Calculated properties

hydroxylated (101) face of α-cristobalite (SiO2) bearing 4.9 Q³ silanols per nm², etch step (*O)3TiF + HF(g) + H2O(g) → (*O)2TiF2···*OH + H2O(g) (HF adding across the Ti-O back bond, with H2O as the proton's relay; Ti in place of the reacting Si atom), 1.63 nm² surface cell
functional: HSE06-D3(BJ)//r2SCAN+rVV10
lowest unoccupied level of the slab (after the step, with any gaseous product gone, relative to vacuum): -3.46 eV